DFT (LDA) predicts that Heusler VNi<sub>2</sub>Al has a density of states within about 0.2 eV of the Fermi level of 0.933 states/eV per atom, a mean Fermi velocity of 2.377 10⁵ m/s, a shear modulus (Hill average) of 66.90 GPa, a Young's modulus (Hill average) of 182.1 GPa, an elastic constant C11 of 250.2 GPa and an elastic constant C12 of 202.4 GPa.
DFT-PBEsol gives IrCo<sub>3</sub>CuAl<sub>3</sub> in P4mm a density of states within about 0.2 eV of the Fermi level of 0.636 states/eV per atom, a spin polarisation near the Fermi level of -40.83 % and a largest spin moment on one atom of 1.669 μB.
mBEEF predicts that TaNi<sub>2</sub> in Fd-3m has a density of states within about 0.2 eV of the Fermi level of 1.407 states/eV per atom.
DFT-PBEsol predicts that Tl<sub>3</sub>GaAlSb<sub>5</sub> in Imm2 (on the lattice of In3GaAlSb5) has a density of states within about 0.2 eV of the Fermi level of 0.057 states/eV per atom.